First-principles data

PBE+U run on Mn5In3O14 in P31m finished: largest atomic spin magnetic moment = 4.160 μ_B
DFT (PBE) run on ordered Ge0.25Si0.75 in P3m1, +1.2% isotropic strain within the (0001) plane finished: lattice constant a = 3.943 Å, cell parameter along the c axis = 19.26 Å, D_calc = 3.014 g/cm3, average nearest-neighbor distance = 2.400 Å, min. Si–1NN distance = 2.384 Å, maximum distance from Si to its first-shell neighbors = 2.437 Å
DFT (PBE) run on SnSi3 in R3m finished: calculated direct gap Eg,dir = 0.277 eV
DFT (PBE) run on MoMnCo21B6 in F-43m finished: net magnetization = 0.78 μB/atom